Calculated properties

We ran r²SCAN on AlGa2AsSe3 (No. 8) (remark: signs depend on the cell's orientation) and found that its frequency-doubling coefficient d32 is -31.7 pm/V, its frequency-doubling coefficient d11 is 26.1 pm/V, its frequency-doubling coefficient d13 is -24.4 pm/V, its frequency-doubling coefficient d33 is 16.0 pm/V, its frequency-doubling coefficient d31 is 12.4 pm/V and its frequency-doubling coefficient d12 is -8.83 pm/V.
When SnBa3S4 (No. 25) is calculated with r²SCAN (remark: signs depend on the cell's orientation), the frequency-doubling coefficient d31 is -155 pm/V, the frequency-doubling coefficient d33 is -22.5 pm/V and the frequency-doubling coefficient d32 is -0.07 pm/V.